Computed values

crystal; space group; case; experiment; functional; E_surf [J/m2]
MgPtSi; Pnma; (101) surface, ending in Mg2Si over Pt; -; r²SCAN; 1.17
Ge3Se4; C2/m; (100) surface, ending in half a plane of Ge over 2 Se; -; r²SCAN; 0.12
CsSi(P2O7)F (001) surface; P21, #4; top layer O, then Cs; -; r²SCAN; 0.26
M-type LuTaO4 (010) surface; C2/c, #15; top layer 2 O, then Lu; -; r²SCAN; 0.80
Bi2O2Te (001) surface; I4/mmm, #139; top layer half a layer of Te, then Bi; -; r²SCAN; 0.44
Pd5ZnSe; P4/mmm; (001) surface, ending in half a plane of Se over 2 Pd; -; r²SCAN; 0.99
cotunnite-type CaF2 (001) surface; -; top layer F, then Ca; CaF2 (fluorite, Fm-3m): surface energy = 0.45 J/m² (controlled cleavage); r²SCAN; 0.67
ScCu4Sn; F-43m; (110) surface, ending in half a plane of Cu over ScCu2Sn; -; r²SCAN; 1.14
KCeGeSe4 (10-1) surface; P21, #4; top layer Ce, then Se; -; r²SCAN+rVV10; 0.42
Ba3CoNb2O9; P-3m1; (0001) surface, ending in half a plane of Co over BaO3; -; r²SCAN+U; 1.07
pyrite-type RuSe2 (110) surface; -; top layer Se, then Ru2Se2; -; r²SCAN; 1.36
YbAg; Pm-3m; (111) surface, ending in half a plane of Ag over Yb; -; r²SCAN; 0.90
LaMg2Ni2 (010) surface; C2/m, #12; top layer LaMg2Ni2, then LaMg2Ni2; -; r²SCAN; 1.12
Ag3SiF7 (010) surface; Cm, #8; top layer Ag, then 2 F; -; r²SCAN; 0.31
Y4Co4Ga (001) surface; C2/m, #12; top layer half a layer of Ga, then Co; -; r²SCAN; 1.46
Sr3In4Pb (100) surface; Cmcm, #63; top layer Sr3In4Pb, then Sr3In4Pb; -; r²SCAN; 0.71